Calculated properties

Within r2SCAN+rVV10, a surface Zn atom (bonded to 2 F and O, and to 2 F of the adsorbate; 2.6 Å below the adsorbate-free surface's top heavy atom) beside reacted MoF6 (split into F5MoO (with O from the slab, on Zn) and F (on Zn)) on wurtzite ZnO(10-10) face after fluorination to 11.9 F atoms per nm² (coverage 0.75 per nm²) (remark: the surface is metastable, as it has a lower form; other products may be lower) is found to have a shortest Zn–F bond length of 1.94 angstrom, a longest Zn–F bond length of 1.96 angstrom, a r(Zn-O) of 1.98 angstrom, a length of the shortest zinc–fluorine bond to the adsorbate of 1.95 angstrom and a longest Zn–F bond length to the adsorbate of 2.13 angstrom.